DFT results

HSE06 on r2SCAN geometries run on underdense amorphous InGaZnO4 of density 5.53 g/cm³, O atom (bonded to 2 In and 2 Ga; 2.89 Å from the defect) at an O vacancy (charge +2; the missing O was bonded to 3 In and 1 Ga; nearest metals In at 1.7 Å, Ga at 2.5 Å, In at 2.5 Å, In at 2.6 Å and Zn at 3.0 Å) (remark: such values missed their lab check; a learned potential made the glass; includes a lasting rearrangement of the glass) finished: NQCC C_Q for ¹⁷O = 3.47 MHz
B2GP-PLYP-D3(BJ)//ωB97X-D3(BJ) run on S⁻ + Fe channel in DEA to gaseous FeS (remark: not checked against measurements) finished: thermochemical threshold E_th(0 K) = 0.84 eV